When ordered Mn₃Ge₀.₅Sn₀.₂₅Si₀.₂₅ [Fm-3, no. 202] is calculated with PBEsol, the density of states within about 0.4 eV of the Fermi level is 1.360 states/eV per atom, the spin polarisation near the Fermi level is 35.35 %, the shear modulus (Hill average) is 67.03 GPa, the Young's modulus (Hill average) is 183.0 GPa, the highest zone-centre vibration of the computed cell is 417.4 cm⁻¹ and the largest spin moment on one atom is 0.829 μB.
We ran HISS+SOC on the (100) surface of Cs2CuAuBr6 [I4/mmm] (7.5 Å film) and found that its ionization energy is 7.12 eV.
When a neutral Sc-on-Se antisite (next to 4 Sc and 2 Y) in yttrium scandium selenide YScSe₂ [P4/mmm, no. 123] (32-atom cell, chemical potentials of the pure elements) is calculated with r2SCAN (remark: doubtful), the defect formation energy is 5.40 eV.
We ran r2SCAN on N on the C site in yttrium cobalt carbide YCoC [P4₂/mmc, no. 131] (1 of 8 replaced) (remark: doubtful) and found that its net spin moment of the cell is 9.687 μB.